When the Ca + Tl system (two neutral atoms in free space) (lowest-lying state found, taken as positive with the positive pole at Tl) is calculated with scalar-relativistic r2SCAN, the dipole moment μ at an interatomic distance of 0.7 Å is -2.85 D, the dipole moment μ at an interatomic distance of 0.8 Å is -2.25 D, the dipole moment μ at an interatomic distance of 0.9 Å is -3.52 D, the dipole moment μ at an interatomic distance of 1 Å is -4.43 D, the dipole moment μ at an interatomic distance of 1.1 Å is -5.45 D and the dipole moment μ at an interatomic distance of 1.2 Å is -6.39 D.
When gaseous ZrCpBr (name: bromo(cyclopentadienyl)zirconium) is calculated with ωB97M-V without VV10//ωB97X-D3(BJ), the permanent electric dipole moment is 3.69 D.
We ran ωB97X-D3(BJ) on gaseous SiClF3 and found that its magnitude of the dipole moment is 0.63 D.
When gaseous [MgMe2]2 is calculated with PBE0-D3(BJ), the permanent electric dipole moment is 0.02 D, the HOMO level is -6.64 eV, the calculated HOMO–LUMO gap is 5.90 eV, the vibrational zero-point energy is 362.7 kJ/mol, the standard entropy S° at 298 K is 486 J/(mol K) and the harmonic wavenumber of the strongest infrared band is 581 1/cm.
When gaseous GaPh3 is calculated with PBE0-D3(BJ), the permanent electric dipole moment is 0.01 D, the HOMO level is -7.22 eV, the calculated HOMO–LUMO gap is 5.64 eV, the vibrational zero-point energy is 715.1 kJ/mol, the standard entropy S° at 298 K is 535 J/(mol K) and the harmonic wavenumber of the strongest infrared band is 1120 1/cm.
When gaseous [Zn(vinyl)2]2 is calculated with PBE0-D3(BJ), the permanent electric dipole moment is 0.92 D, the HOMO level is -7.31 eV, the calculated HOMO–LUMO gap is 5.57 eV, the vibrational zero-point energy is 440.1 kJ/mol, the standard entropy S° at 298 K is 521 J/(mol K) and the harmonic wavenumber of the strongest infrared band is 1002 1/cm.
When the Kr + Ru system (two neutral atoms in free space) (lowest-lying state found, taken as positive with the positive pole at Ru) is calculated with scalar-relativistic r2SCAN, the dipole moment μ at an interatomic distance of 2.4 Å is -2.84 D, the dipole moment μ at an interatomic distance of 2.6 Å is -2.38 D, the dipole moment μ at an interatomic distance of 2.8 Å is -1.91 D, the dipole moment μ at an interatomic distance of 3 Å is -1.47 D and the dipole moment μ at an interatomic distance of 3.25 Å is -1.01 D.
We ran scalar-relativistic r2SCAN on the S + Lu system (two neutral atoms in free space) (lowest-lying state found, taken as positive with the positive pole at Lu) and found that its dipole moment μ at an interatomic distance of 0.25 Å is 0.19 D, its dipole moment μ at an interatomic distance of 0.3 Å is 2.77 D, its dipole moment μ at an interatomic distance of 0.35 Å is 0.71 D, its dipole moment μ at an interatomic distance of 0.4 Å is 1.15 D, its dipole moment μ at an interatomic distance of 0.45 Å is -1.12 D and its dipole moment μ at an interatomic distance of 0.5 Å is 2.04 D.
When gaseous MoO(OSiH3)Cl3 is calculated with ωB97X-D3(BJ), the magnitude of the dipole moment is 2.91 D.
We ran scalar-relativistic r2SCAN on the Mg + Sb system (two neutral atoms in free space) (lowest-lying state found, taken as positive with the positive pole at Sb) (remark: the basis may hold a barely bound electron too tightly) and found that its dipole moment μ at an interatomic distance of 0.4 Å is 0.02 D.
We ran ωB97X-D3(BJ) on gaseous Ga(C2H5)2Cl and found that its magnitude of the dipole moment is 2.89 D.
When gaseous InCl3(CO) is calculated with PBE0-D3(BJ), the permanent electric dipole moment is 2.56 D, the HOMO level is -9.17 eV, the calculated HOMO–LUMO gap is 6.70 eV, the vibrational zero-point energy is 26.0 kJ/mol, the standard entropy S° at 298 K is 411 J/(mol K) and the harmonic wavenumber of the strongest infrared band is 386 1/cm.
When an isolated pair of neutral Rh and Re atoms (lowest electronic state found, positive if the Re end is positive) is calculated with scalar-relativistic r2SCAN, the dipole moment μ at an interatomic distance of 0.4 Å is 0.69 D, the dipole moment μ at an interatomic distance of 0.45 Å is 0.61 D, the dipole moment μ at an interatomic distance of 0.5 Å is 0.27 D, the dipole moment μ at an interatomic distance of 0.6 Å is 0.68 D, the dipole moment μ at an interatomic distance of 0.7 Å is -0.02 D and the dipole moment μ at an interatomic distance of 0.8 Å is 0.74 D.
We ran rev-vdW-DF2 on gaseous In(C7H11N2)(Me)2 (C7H11N2 has SMILES CN(C)Cc1ccc[n-]1) (from the crystal with space group P21/c, 4 formula units per primitive cell, hypothetical packing copied from the Al analogue) and found that its dipole moment magnitude is 4.64 D, its average In–N bond length is 2.287 Å and its average In–C bond length is 2.169 Å.
When gaseous Ir(CNMe) (name: (methyl isocyanide)iridium) is calculated with ωB97M-V without VV10//ωB97X-D3(BJ), the permanent electric dipole moment is 2.23 D.
When gaseous LuMe (name: methyllutetium) is calculated with ωB97M-V without VV10//ωB97X-D3(BJ), the permanent electric dipole moment is 1.31 D.
We ran PBE0-D3(BJ) on gaseous Ga(OAc)3 and found that its permanent electric dipole moment is 0.14 D, its HOMO level is -8.51 eV, its calculated HOMO–LUMO gap is 8.24 eV, its vibrational zero-point energy is 408.8 kJ/mol, its standard entropy S° at 298 K is 534 J/(mol K) and its harmonic wavenumber of the strongest infrared band is 1540 1/cm.
When the Ne + Rh system (two neutral atoms in free space) (lowest-lying state found, taken as positive with the positive pole at Rh) is calculated with scalar-relativistic r2SCAN, the dipole moment μ at an interatomic distance of 0.2 Å is -1.56 D, the dipole moment μ at an interatomic distance of 0.25 Å is 0.18 D, the dipole moment μ at an interatomic distance of 0.3 Å is 0.23 D, the dipole moment μ at an interatomic distance of 0.35 Å is 0.77 D, the dipole moment μ at an interatomic distance of 0.4 Å is 1.22 D and the dipole moment μ at an interatomic distance of 0.45 Å is 1.87 D.
When an isolated pair of neutral Si and Mn atoms (lowest electronic state found, positive if the Mn end is positive) is calculated with scalar-relativistic r2SCAN, the dipole moment μ at an interatomic distance of 1 Å is 2.47 D, the dipole moment μ at an interatomic distance of 1.1 Å is 2.48 D, the dipole moment μ at an interatomic distance of 1.2 Å is 1.54 D, the dipole moment μ at an interatomic distance of 1.3 Å is -0.19 D, the dipole moment μ at an interatomic distance of 1.4 Å is 0.47 D and the dipole moment μ at an interatomic distance of 1.5 Å is 1.08 D.
When gaseous InMe3(NHMe2) (name: (dimethylamine)trimethylindium) is calculated with ωB97M-V without VV10//ωB97X-D3(BJ), the permanent electric dipole moment is 4.04 D.
When gaseous Sr(C5Me5)2(thf)2 (from the crystal with space group C2/c, 4 formula units per primitive cell) is calculated with rev-vdW-DF2, the dipole moment magnitude is 7.96 D, the average Sr–O bond length is 2.616 Å and the average Sr–C bond length is 2.831 Å.
We ran ωB97M-V without VV10//ωB97X-D3(BJ) on gaseous ZnEt(vinyl) (name: ethyl(vinyl)zinc) and found that its permanent electric dipole moment is 0.27 D.
When gaseous NBr (name: nitrogen monobromide) is calculated with ωB97M-V without VV10//ωB97X-D3(BJ), the permanent electric dipole moment is 1.36 D.
We ran ωB97M-V without VV10//ωB97X-D3(BJ) on gaseous ZrCl2(NMe2) (name: dichloro(dimethylamido)zirconium) and found that its permanent electric dipole moment is 3.46 D.